Computed values

tetragonal Ta2Bi2SrO9, (001) in-plane biaxial strain of -3% | r²SCAN (remark: doubtful: two programs disagree under PBEsol) | energy relative to the unstrained cell: 29.31 meV/atom